With r²SCAN+D3(BJ)-ATM, we obtain for N substituting for O (site 1 of 6) in CdHg2SeO6 (space group P-1) (1 in 24) a M_tot per cell of 1 Bohr magnetons and a largest local magnetic moment (spin contribution) of 0.626 Bohr magnetons.